Calculated properties

r2SCAN run on Mo substituting for Al at the Σ3 (111)[1-10] symmetric tilt grain boundary in CsCl-type RuAl, substituting on the most compressed Al site, one solute atom per 0.62 nm² (remark: not checked against measurements) finished: E_seg relative to a substitutional site in bulk RuAl (negative if bound) = 0.51 eV